Calculated properties

Within DFT-HSE06, the complex formed by a Si-for-Hf substitution and interstitial O in monoclinic hafnium(IV) oxide (P2_1/c) (charge -1, spin 1/2, about C1 symmetry, nucleus: Hf with 8 O at 2.06 to 2.37 Å, 2.16 Å from the atom with the most spin) (remark: this charge is never the stable one; the isotropic part lacks core polarization) is found to have an isotropic component of the ¹⁷⁷Hf hyperfine tensor of -18.7 MHz and a ¹⁷⁷Hf dipolar HFC A_dip (A∥ = A_iso + 2A_dip) of -0.56 MHz. Within DFT-r2SCAN, the complex formed by antisite C on the Si sublattice and the H interstitial in 4H-carborundum (4H polytype, charge -1, Cs symmetry, local vibrational mode: the 2nd highest of 3, a bend or wag of H across its bond to C) is found to have a H→D isotope shift of the defect's harmonic vibrational frequency of -352.0 cm^-1 and a ratio of harmonic wavenumbers before and after replacing the H atom in the defect with deuterium of 1.345. Within DFT-r2SCAN, a single F-for-O substitution in amorphous-phase Ga2O3 (O site originally coordinated by three Ga atoms at 1.86, 1.86 and 1.91 Å) (remark: a learned potential made the glass; not checked against measurements; one site in one model) is found to have a reaction energy for filling the oxygen vacancy with ½F2 (charge state 0 → +1, Fermi level at the CBM, negative if favorable) of -4.01 eV and a reaction energy for filling the oxygen vacancy with ½F2 (charge state +2 → +1, Fermi level at the CBM, negative if favorable) of -6.28 eV. Within r2SCAN+rVV10//rev-vdW-DF2, the decomposition CH2CHC* → CHCHC* + H* over Ni-terminated δ-Ni2Si(100), indexed with b < a < c (remark: not checked against measurements) is found to have a ΔEr (each adsorbed species calculated separately) of 0.02 eV.